Simulation summary

- Cu2Al2TeS3 [C2], vacancy on the tellurium sublattice, in the growth that favours it most: r2SCAN with HSE06 band edges defect formation energy with EF halfway between the VBM and CBM 2.47 eV
- RbAuSe [Cmcm], vacancy on the rubidium sublattice, in the growth that favours it most: r2SCAN+rVV10 with HSE06 band edges (remark: further charges may be stable) defect formation energy with EF halfway between the VBM and CBM 0.16 eV
- YAl3N4 [Cm], N vacancy, site 2a at 0.57 0 0.27, in the growth that favours it most: r2SCAN with HSE06 band edges (remark: further charges may be stable) defect formation energy with EF halfway between the VBM and CBM -0.19 eV
- Bi4(P2Se6)3 [P-1], vacancy on the selenium sublattice, site 2i at 0.17 0.78 0.3, in the growth that favours it most: r2SCAN+rVV10 with HSE06 band edges (remark: further charges may be stable) defect formation energy with EF halfway between the VBM and CBM 0.46 eV